{"compound": "orthorhombic Sr3As4", "space_group": "Fdd2", "system": "(010) surface", "method": "band alignment (HSE06, as a correction to r2SCAN+rVV10)", "remark": "about 0.4 eV more on a face of like energy", "margin for making oxygen at pH 7 by HSE06 [eV]": -1.52, "limiting margin for splitting neutral water by HSE06 at the most stable face [eV]": -1.52}
{"compound": "orthorhombic CaNb2O6 (calcium metaniobate)", "space_group": "Pbcn", "system": "(010) surface", "method": "band alignment (HSE06, as a correction to r2SCAN+rVV10)", "remark": "about 0.6 eV less on a face of like energy", "margin for making oxygen at pH 7 by HSE06 [eV]": 3.41}
{"compound": "tetragonal Li2SrGeTe4", "space_group": "I-42m", "system": "(100) surface", "method": "band alignment (HSE06, as a correction to r2SCAN+rVV10)", "remark": "about 1.1 eV less on a face of like energy", "margin for making oxygen at pH 7 by HSE06 [eV]": 0.47}